stibnite antimony sulfide, substitutional silicon on the sulfur site (Si_S), on the 4c site with 3 Sb neighbours at a mean 2.75 Å; r2SCAN+rVV10; shortest Si–S bond length, q = +4 2.14 Å; Δr(Si) from the lattice site, q = +4 2.36 Å; shortest Si–S bond length, q = 0 2.25 Å; Δr(Si) from the lattice site, q = 0 0.70 Å; shortest Si–Sb bond length, q = -2 2.64 Å; Δr(Si) from the lattice site, q = -2 0.23 Å